DFT results

WC run on Cu₆SeS₃Cl₄ (R3, no. 146) (remark: doubtful: it includes the strain energy of another functional's geometry) finished: energy relative to the composition-weighted average of Cu₃Se₂Cl₂ and Cu₃S₂Cl₂ in their I213 forms = -0.540 meV per atom